Calculations on the (0 0 1) surface of Ca4NSn2 (space group I41/amd, No. 141) (21.5 Å thick) with PET-OMAD-S (machine-learned potential) yield a surface energy of 0.63 J/m2.
With PBEsol, we obtain for neutral antisite Al on the Si sublattice (Al_Si) (4-fold site) in AlNi4Si3Y2 (space group P-4m2, No. 115) (relative to the pure elements, supercell of 30 atoms) a formation energy of 0.72 eV.
Calculations on K at the Ba position (K_Ba) (8-fold site) in Ba4IrO6 (space group R-3c, No. 167) (site fraction 1/16) with PBEsol yield a substitution energy of 2.51 eV.
Calculations on the (1 1 0) surface of Ba3LaMg4 (space group P4/mmm, No. 123) (14.6 Å thick) with r²SCAN+D3(BJ)-ATM (remark: doubtful: it includes the strain energy of another functional's geometry) yield a surface energy of 0.59 J/m2.
Calculations on a thin (100)-oriented layer of B2La3N4 (approximately 7 Å thick) with r2SCAN yield a work function of 2.83 eV.
With LDA, we obtain for In8BiAs9 (space group P1) (close pair) (remark: doubtful: it includes the strain energy of another functional's geometry) an interaction energy of the pair (negative for attraction) of -0.001 eV.
With GAM, we obtain for Ta3Fe (space group Pm-3n) a density of states within about 0.4 eV of the Fermi level of 0.797 states/eV per atom.
With r²SCAN+SOC, we obtain for La at the Hf position (La_Hf) in GeHf2 (space group I4/mcm, No. 140) (site fraction 1/16) (remark: doubtful: it includes the strain energy of another functional's geometry) a substitution energy of 1.83 eV.
Calculations on ordered Cs1.5K0.5TeCl4I2 (space group P-4m2, No. 115) with SevenNet-l3i5 (machine-learned potential) yield a highest zone-centre vibration of the computed cell of 240.0 cm⁻¹.
Calculations on a neutral P-on-Al antisite (site 2 of 3) in Al6P5Sb (space group C2) (36-atom cell, from the pure elements) with mBEEF (remark: doubtful: it includes the strain energy of another functional's geometry) yield a formation energy of 3.30 eV.
With HSE06, we obtain for Al substituting for Ga (4-fold site) in SrRh2Ga2 (space group Cmme) (1 in 12) a substitution energy of -0.22 eV.
Calculations on La4AsTe3 (space group R-3m) with r2SCAN yield a lattice constant a of 4.507 Å, a lattice constant c of 45.13 Å, a density of 6.359 g/cm³, a mean distance to the nearest neighbour of 3.172 Å and a shortest distance between two atoms of 3.071 Å.
Calculations on Si substituting for Sb in a sheet of SbSe2 (1 in 12) with r2SCAN yield a work function of 5.41 eV.
With r2SCAN, we obtain for the (1 1 0) surface of Al2Cu4Sr3 (space group C2/m, No. 12) (16.0 Å thick) a mean distance to the nearest neighbour of 2.689 Å, a distance between the film's outermost nuclei of 15.40 Å and a shortest distance between two atoms of 2.395 Å.
With r2SCAN, we obtain for the (1 1 0) surface of Hf2InMn (space group P4/mmm, No. 123) (6.6 Å thick) a surface energy of 1.83 J/m2.
With HISS, we obtain for a neutral Br vacancy in NaCaClBr2 (space group Cmcm) (30-atom cell) a calculated widest gap near the Fermi level of 4.184 eV, a calculated gap between filled and empty levels of 0.915 eV, a net spin moment of the cell of 1 μB and a largest spin moment on one atom of 0.069 μB.
With r²SCAN+rVV10, we obtain for the neutral Ni vacancy (V_Ni) in Co7Ni2 (space group P-31m, No. 162) (27-atom cell, Ni-rich growth conditions) a formation energy of 1.78 eV.
With r2SCAN, we obtain for the (10-10) surface of BaRh2Sb (space group R-3m, No. 166) (7.8 Å thick) a surface energy of 1.06 J/m2.
With r2SCAN, we obtain for Ag at the Ir position (Ag_Ir) (site 1 of 2) in Al2CuIr2MnZr2 (space group P-4m2, No. 115) (site fraction 1/8) a lattice constant a of 4.412 Å, a lattice constant c of 6.304 Å, a mean distance from the doped site to its 8 nearest neighbours of 2.741 Å and a change in volume per atom of 0.837 %.
Calculations on Co10CrMoTi2W2 (space group Imm2, No. 44) with r2SCAN (remark: doubtful: it includes the strain energy of another functional's geometry) yield an energy of mixing from TiWMoCo5 and TiWCrCo5 in the Amm2 structure of 3.959 meV/atom.
Calculations on the (11-20) surface of ordered Cd0.4Zn0.6S0.4Se0.6 (space group R3m, No. 160) (4.0 Å thick) with HISS yield a calculated smallest direct gap of 3.620 eV.
With PBEsol, we obtain for a 2D sheet of Ga4In2S3Te3 (remark: doubtful) an ionization potential of 5.50 eV.
With r2SCAN, we obtain for the (1 0 0) surface of In3SbTe2 (space group Immm, No. 71) (4.3 Å thick) a surface energy of 0.32 J/m2.
Calculations on the (1 1 0) surface of InLaMgZn (space group F-43m, No. 216) (12.8 Å thick) with HSEsol yield a calculated band gap of 0.00 eV.
Calculations on Al5As3BN3 (space group P3m1, No. 156) with PBEsol yield a density of states within about 0.4 eV of the Fermi level of 0.146 states/eV per atom.
Calculations on neutral antisite Si on the Ge sublattice (Si_Ge) in Ge2Ni4Sc3Si2 (space group Immm, No. 71) (33-atom simulation cell) with MGGAC yield a density of states within about 0.4 eV of the Fermi level of 0.477 states/eV per atom.
With HSE12, we obtain for the (1 0 0) surface of GaRhZr4 (space group I422, No. 97) (13.3 Å thick) a calculated band gap of 0.00 eV.
Calculations on Al at the Si position (Al_Si) (11-fold site) in Ni2Si (space group P-62m, No. 189) (site fraction 1/9) with PBEsol yield a density of states within about 0.4 eV of the Fermi level of 0.496 states/eV per atom.
Calculations on the (100) surface of YTi2Co2 (space group I4/mmm) (16.4 Å film) with LDA (remark: doubtful: it includes the strain energy of another functional's geometry) yield a surface energy of 2.04 J/m2.
Calculations on a neutral Sn vacancy in Al2SnTe (space group I-42d) (32-atom cell, from the pure elements) with PBEsol yield a formation energy of 2.34 eV.
Calculations on ZrTiFe2 (space group P4/mmm) with PET-OMat-S (machine-learned potential) yield a volume of 14.4 Å³/atom.
With r2SCAN, we obtain for CdZr3 (space group Fmmm, No. 69) a density of states within about 0.4 eV of the Fermi level of 0.923 states/eV per atom, a shear modulus (Hill average) of 45.10 GPa, a Young's modulus (Hill average) of 117.0 GPa, a Poisson's ratio (Hill average) of 0.296, a longitudinal speed of sound in a polycrystal of 4.640 km/s and a transverse speed of sound in a polycrystal of 2.496 km/s.